B20 NiSi (space group P213), Bi substituting for Si, 1 in 16 / r²SCAN / density of states within about 0.4 eV of the Fermi level: 0.317 states/eV per atom
Sc4RuZn (space group P4/mmm), (110) surface plane, thickness t = 9.1 Å / SevenNet-0 (machine-learned potential) / surface energy: 0.94 J/m2